First-principles data

We ran r2SCAN on Ca3Hf2ZrN6 in C2/m and found that its distance to the next valence band is 0.00 eV.
We ran r2SCAN on lanthanum oxyfluoride in Pnma and found that its distance to the next valence band is 0.00 eV.
When Rb3NdBi2Se6 in C2/m is calculated with r2SCAN+rVV10, the distance to the next valence band is 0.11 eV.
When CdB5O7F3 in Cmc21 is calculated with r2SCAN, the distance to the next valence band is 0.04 eV.
When NaLi3SiO4 in I41/a is calculated with r2SCAN, the distance to the next valence band is 0.00 eV.
We ran r2SCAN on KNa3Cu2P2 in Pm and found that its distance to the next valence band is 0.03 eV.
We ran r2SCAN+rVV10 on C9H11Cl3N6Pt in P21/m and found that its distance to the next valence band is 0.00 eV.
When Cs3CaHg2Cl9 in P-3m1 is calculated with r2SCAN+rVV10, the distance to the next valence band is 0.00 eV.
We ran r2SCAN on lithium calcium germanate in I-42m and found that its distance to the next valence band is 0.25 eV.
We ran r2SCAN+rVV10 on Na2ZrBr6 in P-31m and found that its distance to the next valence band is 0.20 eV.
We ran r2SCAN on Be2(BO3)Br in R-3c and found that its distance to the next valence band is 0.00 eV.
We ran r2SCAN+rVV10 on TlPbLaBr6 in P-31c and found that its distance to the next valence band is 0.14 eV.
We ran r2SCAN+rVV10 on Li2SrCaBr6 in R3 and found that its distance to the next valence band is 0.01 eV.
When Cs2NaLi2I5 in C2/m is calculated with r2SCAN+rVV10, the distance to the next valence band is 0.08 eV.
When FrTlBr2 in R-3m is calculated with r2SCAN+rVV10, the distance to the next valence band is 0.74 eV.
We ran r2SCAN on Na4TbY3S8 in R-3m and found that its distance to the next valence band is 0.00 eV.
When C14H20O5 in P21 is calculated with r2SCAN+rVV10, the distance to the next valence band is 0.00 eV.
When CsTaN2 in I-42d is calculated with r2SCAN, the distance to the next valence band is 0.00 eV.
When C6H18AsCl2NSi2 in P-1 is calculated with r2SCAN+rVV10, the distance to the next valence band is 0.02 eV.
When HoY2Ag3S6 in C2/m is calculated with r2SCAN+rVV10, the distance to the next valence band is 0.00 eV.
We ran r2SCAN+rVV10 on Ca6AsP2I3 in C2/m and found that its distance to the next valence band is 0.00 eV.
We ran r2SCAN on K2BeO2 in P21/c and found that its distance to the next valence band is 0.00 eV.
When K2Ti(OH)6 in R-3 is calculated with r2SCAN+rVV10, the distance to the next valence band is 0.31 eV.
When MgHgS2 in Pmc21 is calculated with r2SCAN, the distance to the next valence band is 0.02 eV.
When Pm6US12 in R-3 is calculated with r2SCAN+rVV10, the distance to the next valence band is 0.00 eV.
We ran r2SCAN on LiSrAgGeS4 in I-4 and found that its distance to the next valence band is 1.20 eV.
When strontium hafnate in Cmcm is calculated with r2SCAN, the distance to the next valence band is 0.01 eV.
When C18H14N4OS in P21 is calculated with r2SCAN+rVV10, the distance to the next valence band is 0.00 eV.
We ran r2SCAN+rVV10 on K4Er3TmTe8 in R-3m and found that its distance to the next valence band is 0.00 eV.
We ran r2SCAN+rVV10 on Na2LiIrBr6 in R3 and found that its distance to the next valence band is 0.01 eV.
When Cs2PdC2 in P-3m1 is calculated with r2SCAN, the distance to the next valence band is 0.00 eV.
When Rb2In2SnO6 in C2/m is calculated with r2SCAN, the distance to the next valence band is 0.00 eV.